Computed values

With r2SCAN meta-GGA, we obtain for a S_Cl center in Tl2TiFCl4 (P4/mmm) (1/16 substitution) a total magnetic moment per cell of 3 Bohr magnetons and a largest atomic spin magnetic moment of 0.739 Bohr magnetons.
With SCAN+rVV10, we obtain for a Ge_P center (site 4 of 5) in In4Al2NP5 (Pm) (1/10 substitution) (remark: doubtful: the moment doesn't fit the electron count, so bands are partly filled on this k-mesh) a total magnetic moment per cell of 0.703 Bohr magnetons and a largest atomic spin magnetic moment of 0.169 Bohr magnetons.